Calculated properties

| Compound | Space group | System | Functional | Remark | Result |
|---|---|---|---|---|---|
| HF* on diamond(100)-2×1 with singly H-terminated dimer atoms | - | coverage 0.99 per nm², intact | ωB97M-V//r²SCAN+rVV10 | not checked against measurements | ΔE$_{ads}$ (negative means binding) -0.11 eV |
| pristine Mo(110) | - | reaction Mo(NtBu)2(NMe2)2 → Mo(NtBu)(NMe2)2* + NtBu* (Mo(NtBu)2(NMe2)2 = bis(tert-butylimido)bis(dimethylamido)molybdenum) at a full inhibitor layer of acetylacetone (enol) (bound by Hacac → C5H7O2* + ½ H2; 3.3 per nm²), 1.54 nm² cell | r²SCAN+rVV10 | not checked against measurements; from a constrained structure, not a true saddle; its electronic state is in doubt; the inhibitors move aside, over an unknown barrier | E$_{TS}$ − E(separated reactants) 5.97 eV; transition-state energy relative to the adsorbed state 6.76 eV; increase in TS energy caused by the inhibitor, relative to the uninhibited surface, each at its best site 10.80 eV |
| Ga_N in free-standing monolayer h-BN | - | - | rev-vdW-DF2 | depends on the cell's size; a lower bound, as the guest's own compounds aren't counted; not checked against measurements | neutral-state formation energy at B-rich chemical potentials, with solid gallium as the Ga source 5.77 eV; neutral-state formation energy at N-rich chemical potentials, with solid gallium as the Ga source 8.32 eV |
| β-Si$_{3}$N$_{4}$(0001) functionalized with NH$_{2}$ at 6.0/nm² and NH at 6.0/nm² | - | band of the bend of NH bonded to two Si (the highest in wavenumber of 3 such; one mode per cell) at the reacting site after the step N-H* + SiMe3Cl → N-SiMe2Cl* + CH4, 1.5 nm² cell | HSE06-D3(BJ) | not checked against measurements; the product may have lower forms | absolute IR intensity A per cell (E-field perpendicular to the surface) 91 km/mol |
| pristine Ru(0001) | - | reaction AlMe3 → AlMe2* + Me* (AlMe3 = trimethylaluminium) at a full inhibitor layer of butanethiol (bound by BuSH → C4H9S* + ½ H2; 5.7 per nm²), less one molecule per cell,, 1.57 nm² cell, gas at 10 Pa | transition-state theory on optB88-vdW//r²SCAN+rVV10 | not checked against measurements; from a constrained structure, not a true saddle; the product can fall back, so it assumes a further step that takes 1 s; the top may be a constrained point on the way into the layer; with estimated vibrations | log10 of the net rate per site in s⁻¹ at 150 °C, ignoring competing reactions -3.3; log10 of the net rate per site in s⁻¹ at 250 °C, ignoring competing reactions -5.4; log10 of the net rate per site in s⁻¹ at 350 °C, ignoring competing reactions -6.8 |
| the gas-phase dissociation Mo(PhEt)2⁺ → Mo(PhEt)⁺ + PhEt | - | PhEt: ethylbenzene | ωB97M-V//ωB97X-D3(BJ) | not checked against measurements | dissociation energy D_0 4.17 eV |
| a single Cu adatom at an A step (with a square microfacet), with Co in every second site of its edge, of Cu(111) | - | - | r²SCAN+rVV10 | this method missed its lab check on barriers; the added element's arrangement is assumed | E$_{a}$ for hopping on the upper terrace 0.071 eV; hopping activation energy along the base of the step 0.355 eV; descent saddle-point energy for the hop mechanism, relative to the upper-edge adsorption site 0.642 eV; Ehrlich–Schwöbel barrier via hopping (saddle-point energy at the step minus that on the terrace) 0.501 eV; energy barrier for an adatom at the upper step edge to descend by exchange with a step-edge atom 0.293 eV; step-edge (Ehrlich–Schwoebel) barrier for interlayer exchange, descent saddle minus terrace saddle 0.152 eV |
| dissociative electron attachment to gas-phase TaFCl$_{3}$ yielding Cl⁻ and TaFCl$_{2}$ | - | - | r²SCAN-D4//ωB97X-D3(BJ) | not checked against measurements; a ground state's spin is unsure | E$_{th}$ (thermochemical, 0 K) 0.82 eV |
| TiSi$_{2}$ (titanium silicide) | Cmcm | F$_{i}$ migration, in the slowest direction, along [010] | PBEsol + harmonic transition-state theory on rescaled r²SCAN geometries and vibrations | not checked against measurements; most of the impurity would be trapped at vacancies, so a measured diffusivity would be lower | log10 diffusivity (m²/s, T = 100 °C) -13.3; log10 diffusivity (m²/s, T = 400 °C) -10.0; log10 diffusivity (m²/s, T = 800 °C) -8.6; Arrhenius activation energy E$_{a}$ of diffusion at 400 °C 0.53 eV; base-10 logarithm of the Arrhenius prefactor for diffusion in m²/s at 400 °C -6.1 |
| Si | Fd$\bar{3}$m | interstitial cobalt at a coherent (111) twin boundary, charge +1 | PBEsol on r²SCAN geometries | not checked against measurements | minimum segregation energy over the fault sites (E$_{seg}$ < 0 when bound) 0.007 eV; segregation energy at the lowest-energy site near the fault (negative = bound) -0.005 eV |
| Ta$_{4}$N$_{3}$ (tantalum nitride) | I4/mmm | tantalum diffusion via vacancies, an ordered alloy, self-diffusion | PBEsol on r²SCAN geometries | not checked against measurements; activation energies built on it missed their lab check | in-plane migration barrier, (001) plane 3.55 eV; upper bound on the migration barrier for three-dimensional diffusion 5.03 eV |
| an O vacancy near the interface of amorphous HfO2 on amorphous InGa3Zn2O8 | - | 5.5 Å into the amorphous HfO2 from interface 2, total charge 0, reaction: the O vacancy + H2 → 2 H on its cations | r²SCAN+rVV10 | one path at one site in one model; the start was held apart, and is no minimum; the H2 is bound to the site; may include a change elsewhere in the stack; not checked against measurements | E$_{IS}$ relative to neutral site + H$_{2}$(g) 0.59 eV |